DFT results

| formula | symmetry | method | bulk modulus [GPa] |
|---|---|---|---|
| SnCaN2 | R-3m, no. 166 | DFT (PBEsol) | 153 |